DFT results

r2SCAN+rVV10 run on Sr2SbAs2 (space group P4/mbm) finished: shear modulus = 11.9 GPa, Young's modulus = 33.0 GPa, Poisson ratio = 0.39, density = 5.39 g/cm³, hydrostatic bulk modulus = 50.3 GPa, universal anisotropy index = 16
DFT (r2SCAN) run on antiperovskite Fe3SnN (space group Pm-3m) finished: field gradient Vzz (Fe) = -4.58 ×10²¹ V/m², field gradient's asymmetry (Fe) = 0.00, field gradient Vzz (Sn) = 0.00 ×10²¹ V/m², field gradient Vzz (N) = 0.00 ×10²¹ V/m²
r2SCAN+U run on calcium yttrium manganese oxide (Ca₃YMn₄O₁₂) (space group Pm, monoclinic) finished: formation energy = -2.7 eV per atom
DFT (r2SCAN) run on VPd8In2 (space group C2/m) finished: plasma frequency = 2.92 eV, rms Fermi velocity = 3.28 ×10⁵ m/s, resistivity times mean free path = 21.2 ×10⁻¹⁶ Ω m², lowest plasma frequency = 2.75 eV, highest plasma frequency = 3.05 eV, resistivity times mean free path along best axis = 18.7 ×10⁻¹⁶ Ω m²
DFT (r2SCAN) run on RhPbIO₆ (space group P312, trigonal) finished: distance to the next valence band = 0.15 eV
r2SCAN+rVV10 run on C₃₆H₃₀Ge₂O₂ (space group P1̄, triclinic) finished: electrons per atom (filled shells, C 2p) = 2.9, band centre from the valence band top (filled shells, C 2p) = -4.35 eV, electrons per atom (filled shells, O 2p) = 4.4, band centre from the valence band top (filled shells, O 2p) = -3.28 eV
r2SCAN+rVV10 run on MnSb₂S₄ (space group C2/m, monoclinic) finished: largest spin moment within a sphere = 4.29 μB
r2SCAN+rVV10 run on potassium sodium titanium bromide (KNaTiBr₆) (space group P312, trigonal) finished: mean Bader charge (K) = 0.86 e, mean Bader charge (Na) = 0.87 e, mean Bader charge (Ti) = 1.97 e, mean Bader charge (Br) = -0.62 e
DFT (r2SCAN) run on Mn-Ni-Zn compound Mn₃Ni₄Zn (space group R3̄m, rhombohedral) finished: formation energy = -0.3 eV per atom
r2SCAN+rVV10 run on manganese niobium selenide (Mn₂NbSe₆) (space group C2/m, monoclinic) finished: mean Bader charge (Mn) = 1.15 e, mean Bader charge (Nb) = 1.72 e, mean Bader charge (Se) = -0.67 e
DFT (r2SCAN) run on Sc-Cu-Al compound ScCu₆Al₆ (space group Immm, orthorhombic) (remark: metallic, and in good metals electrons carry most of the heat) finished: bulk over shear modulus = 1.53, longitudinal sound speed = 6.67 km/s, transverse sound speed = 3.94 km/s, mean sound speed = 4.37 km/s, Debye temperature = 542 K, minimum lattice thermal conductivity = 1.4 W/(m K)
r2SCAN+U+rVV10 run on CrI2Br (space group C2/m) finished: quadrupole coupling size (I) = 736 MHz, highest NQR line (I) = 218 MHz, field gradient Vzz (Br) = -26.0 ×10²¹ V/m², field gradient's asymmetry (Br) = 0.32, quadrupole coupling size (Br) = 194 MHz, highest NQR line (Br) = 98.8 MHz
DFT (r2SCAN) run on InAgSiS₄ (space group I4̄, tetragonal) finished: mean Bader basin volume (Ag) = 22.0 Å³, mean Bader basin volume (In) = 18.9 Å³, mean Bader basin volume (Si) = 5.8 Å³, mean Bader basin volume (S) = 30.7 Å³
DFT (r2SCAN) run on La-Pt-Ag compound La₃PtAg₂ (space group Cmmm, orthorhombic) finished: volume = 26 Å³ per atom
DFT (r2SCAN) run on Sr-Ni-Rh-Ga compound Sr₂NiRhGa₄ (space group Amm2, orthorhombic) finished: volume = 21 Å³ per atom
DFT (r2SCAN) run on LaYGa6 (space group P-6m2) finished: elastic constant (C11) = 115 GPa, elastic constant (C12) = 45.9 GPa, elastic constant (C13) = 50.2 GPa, elastic constant (C33) = 136 GPa, elastic constant (C44) = 60.4 GPa